First-principles data

low-cristobalite SiO2 (101) facet carrying trimethylsilyloxy groups at 2.4/nm² and OH at 2.4/nm², Sn atom (in C4H12N2Sn, which has no bond to the surface; bonded to 2 N) of reacted Sn(NMe2)4 (split into C4H12N2Sn (with no bond to the surface), C2H6N (on Si) and C3H9N (with CH3 from the slab, with no bond to the surface)), coverage 0.61 per nm² | r²SCAN+rVV10 (remark: one of several forms of this termination; other products may be lower) | distance from Sn to its nearest bonded N neighbour 2.08 Å | largest bonded Sn–N distance 2.09 Å | vertical offset Δz from the highest non-H atom of the pre-adsorption surface 2.3 Å
hydroxylated monoclinic HfO2(001), with 7.6 bridging OH per nm², reaction O-H* + InMe3 → O-InMe2* + CH4 (first ligand exchange), 1.06 nm² cell | HSE06-D3(BJ)//r²SCAN+rVV10 | calculated thin-slab Eg including surface states prior to reaction 5.93 eV | vacuum-referenced highest occupied level of the unreacted slab -7.85 eV | E_LUMO − E_vac of the slab before reaction -1.92 eV | calculated thin-slab band gap with surface states for the activated complex 4.72 eV | calculated band gap of the thin slab after the reaction step (surface states included, any gas-phase product removed) 4.78 eV | highest occupied orbital energy E_HOMO of the reacted slab (vacuum level at zero, any gaseous product desorbed) -6.62 eV
HF-modified H-Si(111) (originally one H on each top Si, 0.9 HF/nm² added), recoil ejection of SiF from the surface, kick along the outward normal to the group SiF as a whole, which has 3 Si-Si bonds to the surface and whose Si lies 1.63 Å below the highest atom, 1.15 nm² cell at 0 K | r²SCAN molecular dynamics (remark: not checked against measurements) | estimated asymptotic outward kinetic energy of SiF for an initial recoil energy of 9.024 eV 0.16 eV | estimated asymptotic outward kinetic energy of SiF for an initial recoil energy of 9.52 eV 0.73 eV
an O vacancy near the interface of nitrided SiO2 on the polar faces of 4H-SiC, 0.4 Å into the amorphous SiO2 from interface 1, the Si face, (0001), of 4H-SiC against nitrided SiO2, total charge 0, reaction: Si-Si + H2O → Si-OH + H-Si | r²SCAN+rVV10 + transition-state theory with a kT/h prefactor (remark: one path at one site in one model; may include a change elsewhere in the stack; an end point may not be fully relaxed; not checked against measurements) | decadic logarithm of the forward rate constant in 1/s, corrected for zero-point energy, at 125 °C 2.3 | decadic logarithm of the forward rate constant in 1/s, corrected for zero-point energy, at 400 °C 6.8 | log10 of the backward rate constant in s⁻¹, including ZPE correction, at 125 °C -10.9 | log10 of the backward rate constant in s⁻¹, including ZPE correction, at 400 °C -0.9
Mn at the fcc Cu Σ27(115)[1-10] symmetric tilt grain boundary, one solute atom per 1.00 nm² | RPBE (remark: the same calculation in r2SCAN missed its lab check) | E_seg at the most favorable segregation site, relative to a substitutional site in bulk Cu (negative if bound) -0.19 eV
hydroxylated α-Al2O3(0001) (15.3 bridging OH/nm²), C atom (in C3H7Cl2Si; bonded to 2 H and 2 C) of the adsorbed product of the step O-H* + Si(nPr)Cl3 → O-Si(nPr)Cl2* + HCl, coverage 0.73 per nm² | HSE06 ΔSCF on r²SCAN+rVV10 geometries (remark: its lab check passed, but had no case like this; the product may have lower forms) | C 1s core-level binding energy (CLBE, from the surface's pre-adsorption vacuum level, aligned to one measured peak) 288.92 eV
amorphous Ga-Zn-O with Ga:Zn = 1:1, Zn atom (bonded to 5 O; 3.38 Å from the defect) at interstitial H (charge -1; as a hydroxyl; nearest metals Ga at 2.4 Å, Ga at 2.5 Å, Zn at 2.5 Å, Ga at 2.7 Å and Ga at 2.9 Å) | HSE06 on r²SCAN geometries (remark: such values missed their lab check; a learned potential made the glass; metals trap two of the electrons, and in HSE06 such forms are almost never as stable as charge +1; includes a lasting rearrangement of the glass) | electric quadrupole interaction constant C_Q(⁶⁷Zn) -12.7 MHz
amorphous In-Ga-O with In:Ga = 3:1, In atom (bonded to 6 O; 3.06 Å from the defect) at interstitial H (charge -1; as H on metal; nearest metals In at 1.8 Å, In at 2.1 Å, In at 3.1 Å, In at 3.5 Å and In at 3.7 Å) | r2SCAN (remark: such values missed their lab check, which had only other elements; a learned potential made the glass; usually not the lowest form at this charge) | ¹¹⁵In quadrupolar coupling constant C_Q 159 MHz | quadrupolar asymmetry 0.57
O-site N in amorphous In-Ga mixed oxide ([In]:[Ga] = 1:1), at an O site originally bonded to Ga at 1.98 Å, Ga at 2.04 Å, In at 2.16 Å, In at 2.54 Å | r2SCAN (remark: a learned potential made the glass; not checked against measurements, and a related check on crystals missed; one site in one model) | (-/+) CTL above the VBM 0.90 eV
reaction CH3N(CH)CH2CN(CH3)CH3* + O* → CH3N(C)CH2CN(CH3)CH3* + OH* on the Ni(111) surface | harmonic transition-state theory on rev-vdW-DF2 (remark: this method missed its lab check on barriers; a lower path, on which other bonds change too, may exist) | log10(kf/s⁻¹) at 200 °C, per site at unit coverages 3.3 | log10(kf/s⁻¹) at 300 °C, per site at unit coverages 5.1 | log10(kf/s⁻¹) at 400 °C, per site at unit coverages 6.4 | log10 of the reverse reaction rate per site in s⁻¹ at unit coverages and 300 °C 1.8
InGaZnO4 [P2/m, #10], N_O-N_O complex, Ga and Zn ordered in rows, charge +2, C1 symmetry | PBEsol at r²SCAN's lattice (remark: the ground state's spin is unsure) | nitrogen–nitrogen bond distance in the defect centre 1.294 Å
the aqueous reaction HF + GaCl2(NH2)(H2O) → NH3 + GaFCl2(H2O), undissociated molecules at 1 mol/L in pure water, no explicit solvent | ωB97M-V/C-PCM//B3LYP-D4 (remark: checked against only a few measurements) | Gibbs free energy change for the reaction at 25 °C 20.8 kJ mol⁻¹
zinc-blende AlAs [F-43m], Hf on Al's site, in the growth that favours it most, with chemical potentials relative to the elements of -1.23 eV for Hf and -0.18 eV for Al | r²SCAN with HSE06 band edges + a polaron self-interaction correction (remark: not checked against measurements) | formation energy at the VBM for charge state 0 2.41 eV
gaseous Cu(O2CH)2⁺, singlet, cation of: bis(formato)copper | B2GP-PLYP-D3(BJ)//ωB97X-D3(BJ) | electronic energy difference (triplet minus singlet) 1.08 eV
thermal ALD of RhSi on Si-terminated MnP-type RhSi(011) (b < a < c) using Rh(CH2CHCH2)(CO)2 followed by SiH3Cl, doses: 10 Pa for 2 s then 100 Pa for 10 s, with 5 s purges | a mean-field microkinetic model on rev-vdW-DF2 (worse than guessing on published processes) (remark: this model missed its lab check; growth from the precursor alone may be false; the model has no sink for the precursor's carbon, so any that stays limits growth; some by-products' volatility is assumed; self-limited growth) | net Rh GPC at 300 °C 11 atoms/nm² | net Si GPC at 300 °C 15 atoms/nm²
monoclinic ZrO2 [P21/c], Re on Zr's site, net spin 1 μB at charge -4 and 0 μB at charge -5 | HSE06 (remark: one charge is never the lowest (negative U); such values missed their lab check) | lattice relaxation energy in charge state -4, starting from the relaxed structure of charge state -5 0.77 eV | Huang–Rhys S of the final charge state -4 after a vertical transition at the geometry of charge state -5 18 | effective phonon energy ħΩ in charge state -4, along the -4/-5 configuration coordinate 33 meV | lattice relaxation energy in charge state -5, starting from the relaxed structure of charge state -4 0.71 eV | Huang–Rhys S of the final charge state -5 after a vertical transition at the geometry of charge state -4 17 | effective phonon energy ħΩ in charge state -5, along the -4/-5 configuration coordinate 33 meV
aqueous B(OH)2-NHSiH3 + F⁻ reaction (B–N cleavage, SiBN cluster model), 3 further explicit waters, etchant at 1 mol/L, associative path | PBE0-D3(BJ)/SMD//B3LYP-D4 (remark: this method missed its lab check) | Gibbs free energy of association of the separated reactants into the reactant complex at 25 °C 17.2 kJ mol⁻¹ | ΔG of TS1 for B-F bond formation at 25 °C with respect to the separate reactants 64.1 kJ mol⁻¹ | Gibbs free energy at 25 °C of adduct intermediate Int1 referenced to the infinitely separated reactants 44.2 kJ mol⁻¹ | free energy of intermediate 2 (an adduct) with respect to the isolated reactants at 25 °C 64.8 kJ mol⁻¹ | Gibbs free energy change at 25 °C from the isolated reactants to the third transition state (transfer of hydrogen) 67.9 kJ mol⁻¹ | relative Gibbs energy of intermediate 3 (adduct, 25 °C, separated reactants = 0) 66.4 kJ mol⁻¹
a-InGaZnO (In:Ga:Zn = 2:3:1), Ga atom (neighbours O at 1.84, 1.85, 1.89 and 1.92 Å; nearest metal Zn at 3.03 Å; 4.39 Å from the defect) at an O vacancy (charge +1; the missing O was bonded to 1 In and 2 Ga; nearest metals Ga at 1.8 Å, Ga at 2.0 Å, In at 2.3 Å, Ga at 3.4 Å and Zn at 3.6 Å) | LAK on r²SCAN geometries (remark: a learned potential made the glass; this form is never the stable one in HSE06) | Ns↑ − Ns↓ in the atom's PAW sphere 0.004 electrons | l = 1 projected spin population in the atom's PAW augmentation sphere 0.003 electrons | d-projected spin population within the atomic PAW sphere 0.001 electrons
Si2CN4 [Aea2], In on Si's site | DD-RSH-CAM (remark: a lower state may be missing; a further charge may be stable; this method missed its lab check) | highest stable charge state 1 e
reaction Ta(N(CH3)2)5* → Ta(N(CH3)2)4* + N(CH3)2* on N-terminated ε-TaN(10-11) | optB88-vdW//rev-vdW-DF2 (remark: the same calculation in rev-vdW-DF2 missed its lab check; no saddle, as the path falls straight to the products) | energy barrier of the proposed pathway from the adsorbed reactant 0.01 eV | E_max of the proposed path vs. gas-phase reactant -2.82 eV
neutral Br atom interacting with a neutral Re atom in vacuum, lowest electronic state found, positive if the Re end is positive | scalar-relativistic r²SCAN | dipole moment at a separation of 0.35 Å -1.41 D | dipole moment at a separation of 0.4 Å 0.43 D | dipole moment at a separation of 0.45 Å 0.16 D | dipole moment at a separation of 0.5 Å -3.87 D | dipole moment at a separation of 0.6 Å -3.68 D | dipole moment at a separation of 0.7 Å -3.07 D
a-InGaZnO (In:Ga:Zn = 4:1:1), O atom (bonded to 4 In; 2.74 Å from the defect) at an O vacancy holding one H (charge -1; as H on metal; the missing O was bonded to 2 In and 1 Ga; nearest metals In at 1.7 Å, In at 1.8 Å, In at 2.1 Å, In at 3.0 Å and In at 3.6 Å) | LAK on r²SCAN geometries (remark: such values missed their lab check; a learned potential made the glass; it may ionize in a larger cell; metals trap two of the electrons, and in HSE06 such forms are almost never as stable as charge +1) | C_Q(¹⁷O) 3.03 MHz
solid Ti(C11H23N2)2Cl2 (C11H23N2 has SMILES CCCCC(=NC(C)C)[N-]C(C)C), molecular crystal, space group Pccn, 4 formula units per primitive cell | r²SCAN+rVV10//rev-vdW-DF2 (remark: the same calculation in rev-vdW-DF2 missed its lab check on differences between like compounds) | vibrationless sublimation energy Δ_subE at 0 K 169.7 kJ mol⁻¹ | subl. enthalpy (298 K, ΔE_static − 2RT approximation) 164.7 kJ mol⁻¹
Ca-Hf co-doped wurtzite AlN with 16.7% Ca and 16.7% Hf on the cation sites, (0001) film at +3% biaxial strain, one quasi-random Al32Ca8Hf8N48 cell | r²SCAN+rVV10 | mass density 4.575 g/cc | effective polar phonon frequency perpendicular to c 529 cm-1 | effective polar phonon frequency (∥ c) 452 cm-1